First-principles data

r²SCAN gives intermetallic VFe2Al5 (I4/mmm) a formation enthalpy of -0.24 eV per atom.
r²SCAN predicts that YBi3Ru4O14 (yttrium bismuth ruthenium oxide) (R-3m) has a formation enthalpy of -1.53 eV per atom.
r²SCAN gives intermetallic MgAu8Al2 (P-1) a formation enthalpy of -0.32 eV per atom.
r²SCAN predicts that intermetallic CrNi2Pt3 (Cmmm) has a formation enthalpy of -0.23 eV per atom.
r²SCAN predicts that Ho-123 (Ba2HoCu3O7) has a formation enthalpy of -2.07 eV per atom.
r²SCAN predicts that AuSn5As4 (gold tin arsenide) (I4/mmm) has a formation enthalpy of -0.05 eV per atom.
r2SCAN+U predicts that Na2CuPd2O6 (sodium copper palladium oxide) (C2/m) has a formation enthalpy of -1.06 eV per atom.
r2SCAN+rVV10 predicts that KHgSbSe3 (P21/m) has a formation enthalpy of -0.59 eV per atom.
r²SCAN gives intermetallic LaY2Cu2 (P4/mbm) a formation enthalpy of -0.10 eV per atom.
r²SCAN gives intermetallic RhAu5 (Cm) a formation enthalpy of 0.09 eV per atom.
When SrSO4 (Pnma) is measured, the formation enthalpy is -1453.1 kJ/mol (298 K). r²SCAN gives SrSO4 (P6422) a formation enthalpy of -2.40 eV per atom.
r²SCAN predicts that intermetallic TiCoPtIn (F-43m) has a formation enthalpy of -0.57 eV per atom.
r²SCAN predicts that Ti6FeRh (I4/mmm) has a formation enthalpy of -0.24 eV per atom.
r²SCAN predicts that Li2ZnSn (Fm-3m) has a formation enthalpy of -0.26 eV per atom.
r²SCAN predicts that Ho2CuGe6 (Amm2) has a formation enthalpy of -0.43 eV per atom.
r²SCAN predicts that La3As2O7Cl (P42/mnm) has a formation enthalpy of -2.88 eV per atom.